BiInSbTe [P-1] by DFT (LDA) (remark: doubtful: it includes the strain energy of another functional's geometry) → ΔE_mix vs. P-1 InSb2Te and P-1 InBi2Te -11.97 meV per atom